Within DFT (LDA), neutral Ga on the Al site (Ga_Al) (site 8 of 8) in orthorhombic GaAl₁₁ [#38] (gallium-rich, 36 atoms/cell) (remark: doubtful: it includes the strain energy of another functional's geometry) is found to have an energy of formation of 0.10 eV. chalcopyrite zinc germanium phosphide (1 1 0) (thickness t = 7.8 Å) was studied in DFT-PBE, where its E_vac − E_VBM equals 5.33 eV. Measurements on HfN (Fm-3m) find a formation enthalpy of -88.2 kcal/mol (B1, 298 K). Within DFT-PBE, rock-salt hafnium nitride [#225] (remark: doubtful: it includes the strain energy of another functional's geometry) is found to have a formation energy per atom of -1.66 eV/atom. An isolated sheet of monoclinic In₃Se₂S [#8] (2 ML) was studied in PBE0@PBE (remark: doubtful), where its E_vac − E_VBM equals 6.63 eV. Within optB88-vdW, an isolated sheet of monoclinic Sn₂GeZnO₄ [#6] (layer count 1) (remark: doubtful) is found to have an E_vac − E_VBM of 4.84 eV. Substitutional Ge on the Ga site (Ge_Ga) (site 3 of 4) in rhombohedral Ga₄AlAs₅ [#160] (substitution level 1/12) was studied in DFT-PBEsol (remark: doubtful), where its lattice parameter c equals 49.32 Å. Within DFT (LDA), neutral Cu in an interstitial position (Cuᵢ) in trigonal selenium [#152] (pure-element reservoirs, 27-atom supercell) (remark: doubtful: it includes the strain energy of another functional's geometry) is found to have an energy of formation of 1.04 eV. Within DFT-r2SCAN, hexagonal RuPt (11-20) [#187] (thickness t = 5.5 Å) is found to have an electron work function of 4.96 eV. Neutral Y on the Zn site (Y_Zn) in tetragonal YZnAsO [#129] (pure-element reservoirs, 32-atom supercell) was studied in DFT-PBE, where its energy of formation equals -0.12 eV. The (100) surface of In4GaSb5 [Imm2] (6.8 Å film) was studied in DFT-PBEsol, where its E_vac − E_VBM equals 4.62 eV. Substitutional Ag on the Si site (Ag_Si) (site 2 of 2) in monoclinic GeSi₃O₈ [#5] (substitution level 1/6) was studied in DFT-PBE, where its net μ_spin per cell equals 1 μ_B and its largest on-site spin moment equals 0.166 μ_B. tetragonal Sc₂InN₃ (1 1 0) [#139] (thickness t = 9.2 Å) was studied in DFT-PBE, where its surface energy equals 0.95 J m⁻².